(2×2)-O/Ru(0001) (0.25 ML, hcp hollow), S atom (in SH; bonded to H, and to 3 Ru of the surface) of the adsorbed product of the step H2S → SH* + H* (H2S dissociates at a bond to H), areal coverage of 0.99 per square nanometer by PBEsol ΔSCF on r2SCAN+rVV10 geometries (remark: not checked against measurements; the product may have lower forms) → core-level S 2p3/2 binding-energy shift (relative to S bonded to 2 H in gaseous H2S, after adding the adsorbate-free surface's work function) -2.31 eV
p(2×1)-O/Mo(110) (0.5 ML, threefold hollow), S atom (bonded to H and C, and to Mo of the surface) of intact adsorbed BuSH, areal coverage of 0.89 per square nanometer by RPBE ΔSCF on r2SCAN+rVV10 geometries (remark: not checked against measurements; at best metastable, as a reacted form is lower) → core-level S 2p3/2 binding-energy shift (relative to S bonded to H and C in gaseous BuSH, after adding the adsorbate-free surface's work function) -0.44 eV
pristine RuAl (110) facet, S atom (bonded to 2 C, and to Ru and Al of the surface) of intact adsorbed thiophene, areal coverage of 1.00 per square nanometer by PBEsol ΔSCF on r2SCAN+rVV10 geometries (remark: not checked against measurements; at best metastable, as a reacted form is lower) → core-level S 2p3/2 binding-energy shift (relative to S bonded to 2 C in gaseous thiophene, after adding the adsorbate-free surface's work function) -1.91 eV
Si(100)-2×1 surface saturated with H–Si–Si–OH dimers, all oriented the same way within a row, S atom (in F4S, which has no bond to the surface; bonded to 4 F) of reacted SF6 (split into F4S (with no bond to the surface) and 2 × F (on Si)), areal coverage of 0.85 per square nanometer by r2SCAN ΔSCF on r2SCAN+rVV10 geometries (remark: not checked against measurements; other products may be lower; less sure, as electrons probably drifted into a level that the hole pulls down; a charge-transfer final state, so the main line may lie higher) → core-level S 2p3/2 binding-energy shift (relative to S bonded to 6 F in gaseous SF6) -6.43 eV, final-state (screening) part of the S 2p3/2 shift (relative to S bonded to 6 F in gaseous SF6) -2.75 eV
clean Rh(111), S atom (in F3S; bonded to 3 F, and to Rh of the surface) of reacted SF6 (split into F3S (on Rh) and 3 × F (on Rh)), areal coverage of 1.01 per square nanometer by PBEsol ΔSCF on r2SCAN+rVV10 geometries (remark: not checked against measurements; other products may be lower) → core-level S 2p3/2 binding-energy shift (relative to S bonded to 6 F in gaseous SF6, after adding the adsorbate-free surface's work function) -6.93 eV
hydroxylated (001) surface of anatase TiO2 with 4.7 terminal OH groups per nm², S atom (in C2H5S; bonded to C, and to Ti of the surface; accepting an H bond from O) of the adsorbed product of the step OH* + EtSH → SEt* + H2O, areal coverage of 0.78 per square nanometer by HSE06 ΔSCF on r2SCAN+rVV10 geometries (remark: not checked against measurements; the real surface's full reconstruction is left out; the product may have lower forms) → core-level S 2p3/2 binding-energy shift (relative to S bonded to H and C in gaseous EtSH) -2.07 eV
Ir(111) with one fcc-bound O atom per four top-layer Ir atoms (2×2 periodicity), S atom (bonded to H and C, and to Ir of the surface) of intact adsorbed EtSH, areal coverage of 0.98 per square nanometer by RPBE ΔSCF on r2SCAN+rVV10 geometries (remark: not checked against measurements) → core-level S 2p3/2 binding-energy shift (relative to S bonded to H and C in gaseous EtSH, after adding the adsorbate-free surface's work function) -0.17 eV
clean Cu(111), S atom (bonded to 3 O and C) of intact adsorbed MeSO3H, areal coverage of 1.14 per square nanometer by r2SCAN ΔSCF on r2SCAN+rVV10 geometries (remark: not checked against measurements) → core-level S 2p3/2 binding-energy shift (relative to S bonded to 3 O and C in gaseous MeSO3H, after adding the adsorbate-free surface's work function) -1.41 eV, initial-state part of the S 2p3/2 shift (relative to S bonded to 3 O and C in gaseous MeSO3H, after adding the adsorbate-free surface's work function) 0.73 eV, final-state (screening) part of the S 2p3/2 shift (relative to S bonded to 3 O and C in gaseous MeSO3H, after adding the adsorbate-free surface's work function) -2.14 eV
pristine TiN (100) facet, S atom (bonded to 2 C, and to Ti of the surface) of intact adsorbed thiophene, areal coverage of 0.86 per square nanometer by r2SCAN ΔSCF on r2SCAN+rVV10 geometries (remark: not checked against measurements) → core-level S 2p3/2 binding-energy shift (relative to S bonded to 2 C in gaseous thiophene, after adding the adsorbate-free surface's work function) -4.02 eV, initial-state part of the S 2p3/2 shift (relative to S bonded to 2 C in gaseous thiophene, after adding the adsorbate-free surface's work function) -1.25 eV, final-state (screening) part of the S 2p3/2 shift (relative to S bonded to 2 C in gaseous thiophene, after adding the adsorbate-free surface's work function) -2.77 eV
clean CoSi2(111) surface with Si–Co–Si trilayer termination, S atom (bonded to H and C, and to Co of the surface) of intact adsorbed BuSH, areal coverage of 0.91 per square nanometer by r2SCAN ΔSCF on r2SCAN+rVV10 geometries (remark: not checked against measurements) → core-level S 2p3/2 binding-energy shift (relative to S bonded to H and C in gaseous BuSH, after adding the adsorbate-free surface's work function) -0.24 eV, initial-state part of the S 2p3/2 shift (relative to S bonded to H and C in gaseous BuSH, after adding the adsorbate-free surface's work function) 2.74 eV, final-state (screening) part of the S 2p3/2 shift (relative to S bonded to H and C in gaseous BuSH, after adding the adsorbate-free surface's work function) -2.98 eV
α-cristobalite SiO2(101) surface with 4.9 single silanol groups per nm², S atom (in a molecule with no bond to the surface; bonded to H and C; accepting an H bond from O) of intact adsorbed PhSH, areal coverage of 0.61 per square nanometer by PBEsol ΔSCF on r2SCAN+rVV10 geometries (remark: not checked against measurements) → core-level S 2p3/2 binding-energy shift (relative to S bonded to H and C in gaseous PhSH) -0.21 eV
clean Co(0001), S atom (in CH3S; bonded to C, and to 3 Co of the surface) of reacted MeSH (split into CH3S (on Co) and H (on Co)), areal coverage of 1.19 per square nanometer by RPBE ΔSCF on r2SCAN+rVV10 geometries (remark: not checked against measurements; other products may be lower) → core-level S 2p3/2 binding-energy shift (relative to S bonded to H and C in gaseous MeSH, after adding the adsorbate-free surface's work function) -2.33 eV